Simulation summary

According to hybrid DFT (HSE06), InAl2P2As in P3m1 (+3% biaxial strain in the (10-10) plane) has a calculated energy gap of 1.15 eV.
According to hybrid DFT (HSE06), Ca$_{3}$Te$_{2}$Se in Immm, no. 71 has an atomic volume of 30.4 Å³/atom.
According to SevenNet-0 (machine-learned potential), Hf2AlC MAX phase in P63/mmc has an enthalpy of formation of -0.73 eV atom⁻¹.
According to MACE-MPA-0 (machine-learned potential), LiFeF4 in Cmmm (-0.8% uniaxial strain along [100]) (remark: doubtful: it relaxed to a cell whose proportions differ from the given one's by over 8%) has a highest phonon frequency at q = 0 for the cell used in the calculation of 489.3 cm^-1, an energy difference ΔE with respect to the unstrained lattice of 0.388 meV per atom and an applied uniaxial stress (σ > 0 for tension) of -1.302 GPa.
At the DFT (r2SCAN) level, LiSb$_{3}$O$_{4}$Br$_{2}$ in Amm2, no. 38 shows an enthalpy of formation of -1.42 eV atom⁻¹.
According to r2SCAN+D3(BJ), TeSe2 in C2 (-1% uniaxial strain along [010]) has a lowest zone-center optical phonon frequency (negative if imaginary) of 104.0 cm^-1.
According to DFT (LDA), CoCu2In in P4/mmm (on the lattice of PdCu2In) has a total magnetic moment per atom of 0.03 μ_B/atom.
At the HISS level, ordered NaTa$_{0.5}$Nb$_{0.5}$O$_{3}$ in Imm2, no. 44 shows a calculated energy gap of 4.40 eV.
According to hybrid DFT (HSE06), ordered Mg$_{0.5}$Hg$_{0.5}$Te in I$\bar{4}$2d, no. 122 has an effective mass of electrons of 0.12 m₀.
According to hybrid DFT (HSE06), Rb2P2SO5 in Imm2 has a calculated lowest direct band-gap energy E$_{dir}$ of 5.464 eV.
At the SevenNet-l3i5 (machine-learned potential) level, Be$_{3}$MgS$_{2}$Se$_{2}$ in R3m, no. 160 shows an atomic volume of 18.0 Å³/atom.
According to DFT-PBEsol, magnesium tin nitride in R3m, no. 160 has an enthalpy of formation of -0.31 eV atom⁻¹.
At the DFT (r2SCAN) level, LiNbO3-type zinc metagermanate in R3c, no. 161 (strained +3.6% in shear between [1$\bar{1}$00] and [11$\bar{2}$0]) (remark: without LO-TO splitting) shows a highest phonon wavenumber at q = 0 (without LO–TO splitting) of 754 cm^-1.
According to DFT-PBEsol, YLu$_{3}$Ag$_{2}$O$_{4}$ in Amm2, no. 38 has a bulk modulus K of 90 GPa.
According to hybrid DFT (HSE06), Hf$_{2}$Ag in I4/mmm, no. 139 (at the lattice parameters of Ti$_{2}$Ag) has a calculated energy gap of 0.00 eV.
According to AM05, Al$_{3}$PSb$_{2}$ in Imm2, no. 44 has an atomic volume of 26.1 Å³/atom.